DFT results

zero-bias MIM junction of FE HfO₂(001) (Pca2_1) with Re(0001) on both sides, abrupt-interface single-domain slab with 8 cation planes, film lattice imposed in plane on hcp Re, zero of polarization at cubic fluorite by r2SCAN+rVV10 (remark: not checked against measurements) => lower principal strain of the electrode to fit the film (positive if tensile) -5.3 %, higher principal strain of the electrode to fit the film (positive if tensile) 5.0 %
Hf₀.₅Zr₀.₅O₂(001) thin-film capacitor (polar Pca21 phase, VO₂-terminated SrVO₃(001) electrodes, short-circuited), 8 cation planes thick, ordered alloy, cubic perovskite SrVO3 strained to fit the film, abrupt single-domain model, polarization counted from cubic fluorite by r2SCAN+rVV10 (remark: not checked against measurements) => lower principal strain of the electrode to fit the film (positive if tensile) -6.8 %, higher principal strain of the electrode to fit the film (positive if tensile) -2.9 %
short-circuited thin-film capacitor of (001)-oriented P4mm PbZr₀.₅Ti₀.₅O₃ contacted by the NiO₂ planes of two LaNiO₃(001) electrodes, 17 cation planes thick, ending in PbO, ordered alloy, cubic perovskite LaNiO3 strained to fit the film, abrupt single-domain model by r2SCAN+rVV10 (remark: not checked against measurements) => lower principal strain of the electrode to fit the film (positive if tensile) 5.1 %, higher principal strain of the electrode to fit the film (positive if tensile) 5.1 %
short-circuited Ag(001)/PbZr₀.₅Ti₀.₅O₃(001)/Ag(001) capacitor with a tetragonal P4mm film, 17 cation planes thick, ending in PbO, ordered alloy, fcc Ag strained to fit the film, single domain by r2SCAN+rVV10 (remark: not checked against measurements) => lower principal strain of the electrode to fit the film (positive if tensile) -2.4 %, higher principal strain of the electrode to fit the film (positive if tensile) -2.4 %
shorted thin-film capacitor of wurtzite-structured Al₀.₆₇Sc₀.₃₃N(0001) with Ti-terminated TiN(111) as top and bottom electrodes, 8 cation planes thick, ordered alloy with zigzag chains of the rarer cation, at -2% biaxial strain, rock-salt TiN strained to fit the film, abrupt single-domain model by r2SCAN+rVV10 (remark: not checked against measurements) => lower principal strain of the electrode to fit the film (positive if tensile) -7.5 %, higher principal strain of the electrode to fit the film (positive if tensile) -7.0 %
FE Hf₀.₅Zr₀.₅O₂(001) (Pca2_1) between (001)-oriented tantalum plates with no voltage across them, single-domain cation-ordered film of 8 cation layers, sharp interfaces, bcc Ta electrodes strained to the film lattice, P relative to cubic fluorite by r2SCAN+rVV10 (remark: not checked against measurements) => lower principal strain of the electrode to fit the film (positive if tensile) -3.3 %, higher principal strain of the electrode to fit the film (positive if tensile) 0.7 %
short-circuited thin-film capacitor of (001)-oriented P4mm KNbO₃ contacted by the SrO planes of two SrMoO₃(001) electrodes, 17 cation layers, NbO₂-terminated, cubic perovskite SrMoO₃ strained to match the film, abrupt interfaces, single domain by r2SCAN+rVV10 (remark: not checked against measurements) => lower principal strain of the electrode to fit the film (positive if tensile) -0.3 %, higher principal strain of the electrode to fit the film (positive if tensile) -0.3 %
MFM capacitor at V = 0 (film: Pca21 ZrO₂ (001), both electrodes: MoN (0001) with N termination), single-domain film of 8 cation layers, sharp interfaces, MoN (NiAs structure) strained to the film lattice, P relative to cubic fluorite by r2SCAN+rVV10 (remark: not checked against measurements) => lower principal strain of the electrode to fit the film (positive if tensile) -7.6 %, higher principal strain of the electrode to fit the film (positive if tensile) 2.4 %
short-circuited capacitor of tetragonal P42/nmc HfO₂(100) with Si-terminated CoSi₂(001) electrodes, 8 cation planes thick, clamped to the polar phase's lattice, pseudocubic indices, fourfold axis in the plane along the polar phase's long axis, fluorite-type CoSi2 strained to fit the film, abrupt single-domain model by r2SCAN+rVV10 (remark: not checked against measurements) => lower principal strain of the electrode to fit the film (positive if tensile) -5.6 %, higher principal strain of the electrode to fit the film (positive if tensile) -1.6 %
MFM capacitor at V = 0 (film: Pca21 Hf₀.₅Zr₀.₅O₂ (001), both electrodes: MoN (0001) with N termination), 8 cation layers thick, ordered alloy, NiAs-type MoN strained to match the film, abrupt interfaces, single domain, polarization relative to cubic fluorite by r2SCAN+rVV10 (remark: not checked against measurements) => lower principal strain of the electrode to fit the film (positive if tensile) -8.1 %, higher principal strain of the electrode to fit the film (positive if tensile) 1.9 %
a shorted capacitor of polar (Pca21) ZrO2 (001) between Ti-ended TiN(111) electrodes, 6 cation planes thick, rock-salt TiN strained to fit the film, abrupt single-domain model, polarization counted from cubic fluorite by r2SCAN+rVV10 (remark: not checked against measurements) => lower principal strain of the electrode to fit the film (positive if tensile) 1.7 %, higher principal strain of the electrode to fit the film (positive if tensile) 1.9 %
(0001)-oriented wurtzite-type Ga₀.₆₇Sc₀.₃₃N between N-terminated MoN(0001) electrodes at zero bias, 8 cation layers thick, ordered alloy with zigzag minority-cation chains, NiAs-type MoN strained to match the film, abrupt interfaces, single domain by r2SCAN+rVV10 (remark: not checked against measurements) => lower principal strain of the electrode to fit the film (positive if tensile) 0.3 %, higher principal strain of the electrode to fit the film (positive if tensile) 0.4 %
short-circuited thin-film capacitor of (001)-oriented P4mm BaTiO₃ contacted by the SrO planes of two SrRuO₃(001) electrodes, 25 cation layers, TiO₂-terminated, cubic perovskite SrRuO₃ strained to match the film, abrupt interfaces, single domain by r2SCAN+rVV10 (remark: not checked against measurements) => lower principal strain of the electrode to fit the film (positive if tensile) 1.2 %, higher principal strain of the electrode to fit the film (positive if tensile) 1.2 %
short-circuited thin-film capacitor of (001)-oriented P4mm PbTiO₃ contacted by the RuO₂ planes of two SrRuO₃(001) electrodes, PbO-terminated film of 17 cation planes under -2% biaxial strain, cubic perovskite SrRuO₃ electrodes coherently strained to the film, sharp interfaces, monodomain by r2SCAN+rVV10 (remark: not checked against measurements) => lower principal strain of the electrode to fit the film (positive if tensile) -3.0 %, higher principal strain of the electrode to fit the film (positive if tensile) -3.0 %
MFM capacitor at V = 0 (film: Pca21 ZrO₂ (111), both electrodes: WN (0001) with N termination), single-domain film of 6 cation layers, sharp interfaces, WN (NiAs structure) strained to the film lattice, P relative to cubic fluorite by r2SCAN+rVV10 (remark: not checked against measurements) => lower principal strain of the electrode to fit the film (positive if tensile) -4.1 %, higher principal strain of the electrode to fit the film (positive if tensile) -1.6 %
a shorted capacitor of tetragonal (P4mm) BaTiO3 (001) between Pt(001) electrodes, 17 cation planes thick, ending in TiO2, at -2% biaxial strain, fcc Pt strained to fit the film, abrupt single-domain model by r2SCAN+rVV10 (remark: not checked against measurements) => lower principal strain of the electrode to fit the film (positive if tensile) -1.3 %, higher principal strain of the electrode to fit the film (positive if tensile) -1.3 %
short-circuited V(001)/PbTiO₃(001)/V(001) capacitor with a tetragonal P4mm film, 16 cation planes thick, ending in TiO2 below and PbO above, bcc V strained to fit the film, abrupt single-domain model by r2SCAN+rVV10 (remark: not checked against measurements) => lower principal strain of the electrode to fit the film (positive if tensile) -7.9 %, higher principal strain of the electrode to fit the film (positive if tensile) -7.9 %
wurtzite Al₀.₆₇Sc₀.₃₃N(0001) thin-film capacitor with its top and bottom Pt(111) electrodes shorted together, 8 cation planes thick, ordered alloy with zigzag chains of the rarer cation, at +2% biaxial strain, fcc Pt strained to fit the film, abrupt single-domain model by r2SCAN+rVV10 (remark: not checked against measurements) => lower principal strain of the electrode to fit the film (positive if tensile) 3.3 %, higher principal strain of the electrode to fit the film (positive if tensile) 3.8 %
(0001)-oriented wurtzite-type GaN between N-terminated WN(0001) electrodes at zero bias, 8 cation layers thick, NiAs-type WN strained to match the film, abrupt interfaces, single domain by r2SCAN+rVV10 (remark: not checked against measurements) => lower principal strain of the electrode to fit the film (positive if tensile) -2.5 %, higher principal strain of the electrode to fit the film (positive if tensile) -2.5 %
wurtzite AlN(0001) thin-film capacitor with its top and bottom Ag(110) electrodes shorted together, single-domain film of 8 cation layers, abrupt interfaces, fcc-Ag coherently strained to the film by r2SCAN+rVV10 (remark: not checked against measurements) => lower principal strain of the electrode to fit the film (positive if tensile) -7.0 %, higher principal strain of the electrode to fit the film (positive if tensile) -5.1 %
wurtzite-phase GaN (0001) layer between two grounded Re (0001) contacts, 8 cation planes thick, hcp Re strained to fit the film, abrupt single-domain model by r2SCAN+rVV10 (remark: not checked against measurements) => lower principal strain of the electrode to fit the film (positive if tensile) 0.0 %, higher principal strain of the electrode to fit the film (positive if tensile) 0.0 %
short-circuited Cr(001)/BaTiO₃(001)/Cr(001) capacitor with a tetragonal P4mm film, 16 cation planes thick, ending in TiO2 below and BaO above, bcc Cr strained to fit the film, single domain by r2SCAN+rVV10 (remark: not checked against measurements) => lower principal strain of the electrode to fit the film (positive if tensile) -0.6 %, higher principal strain of the electrode to fit the film (positive if tensile) -0.6 %
shorted thin-film capacitor of wurtzite-structured GaN(0001) with N-terminated HfN(111) as top and bottom electrodes, monodomain ferroelectric 8 cation layers thick, rocksalt-structured HfN strained to be commensurate with it, sharp interfaces by r2SCAN+rVV10 (remark: not checked against measurements) => lower principal strain of the electrode to fit the film (positive if tensile) -0.3 %, higher principal strain of the electrode to fit the film (positive if tensile) -0.3 %
wurtzite AlN(0001) thin-film capacitor with its top and bottom W(110) electrodes shorted together, single-domain film of 12 cation layers, sharp interfaces, bcc W electrodes strained to the film lattice by r2SCAN+rVV10 (remark: not checked against measurements) => lower principal strain of the electrode to fit the film (positive if tensile) -1.7 %, higher principal strain of the electrode to fit the film (positive if tensile) 0.4 %